Calculated properties

r²SCAN gives RbGaSiO4 (space group P31c) a formation energy per atom of -2.55 eV per atom.
r²SCAN+rVV10 predicts that Sr2AgAs (space group Amm2) has a formation energy per atom of -0.83 eV per atom.
r²SCAN+rVV10 gives Cs2CdZnSb2 (space group Ibam) a formation energy per atom of -0.49 eV per atom.
r²SCAN gives YHf3 (space group P6_3/mmc) a formation energy per atom of 0.12 eV per atom.
r²SCAN+rVV10 gives AuSn4Sb2 (space group C2/m) a formation energy per atom of 0.04 eV per atom.
r²SCAN predicts that Rb2EuP4O12 (space group I-4) has a formation energy per atom of -2.58 eV per atom.
r²SCAN gives Hf3Zr2In (space group Cmmm) a formation energy per atom of -0.12 eV per atom.
r²SCAN+U predicts that Cs2NiIrO6 (space group P-3m1) has a formation energy per atom of -1.16 eV per atom.
r²SCAN+rVV10 gives Zn2SnSe4 (space group I-42m) a formation energy per atom of -0.64 eV per atom.
r²SCAN+rVV10 predicts that Ca2SnSe3 (space group P-3m1) has a formation energy per atom of -1.67 eV per atom.
r²SCAN gives BaPt2Zn3 (space group Cmcm) a formation energy per atom of -0.66 eV per atom.
r²SCAN gives Ag3IrF7 (space group Cm) a formation energy per atom of -1.41 eV per atom.